Calculated properties

TiAl3-type Ga3Hf | r2SCAN meta-GGA | mean on site force constant (Hf) 197 N/m | mean on site force constant (Ga) 98 N/m